Calculated properties

## NbNiSi (P63mc, no. 186)
AM05 results
density of states N(E) averaged over approximately E_F ± 0.2 eV: 0.622 states/eV per atom

## La6MnZnN2 (I4/mmm, no. 139), biaxial ε_∥ = +2.4%, (110) plane
LDA results
density of states N(E) averaged over approximately E_F ± 0.2 eV: 1.042 states/eV per atom
spin polarization near the Fermi level: -10.29 %
max. atomic spin moment m_s: 3.626 μB

## AuCu2Zn (P4/mmm, no. 123)
HISS results
density of states N(E) averaged over approximately E_F ± 0.2 eV: 0.258 states/eV per atom
Fermi velocity averaged over the Fermi surface: 11.40 10⁵ m/s

## Sc3Au2Cu (P4/mmm, no. 123)
HSE results
density of states N(E) averaged over approximately E_F ± 0.2 eV: 0.532 states/eV per atom